DFT results

r²SCAN ΔSCF on r²SCAN+rVV10 geometries predicts that a surface Ir atom (bonded to 9 Ir, and to C of the adsorbate; 0.1 Å above the adsorbate-free surface's top heavy atom) beside intact adsorbed CF3COOH on bare Ir(111) surface (adsorption density 0.98 nm⁻²) (remark: its lab check passed, but had no case like this) has an Ir 4f7/2 BE (vs. E_F, one-point calibration to experiment) of 60.50 eV, a binding energy offset of the iridium 4f7/2 photoemission peak from the substrate's own peak of -0.31 eV, an initial-state contribution to the substrate-referenced iridium 4f7/2 binding-energy shift of -0.49 eV and a ΔBE_final(Ir 4f7/2) vs. substrate peak of 0.18 eV.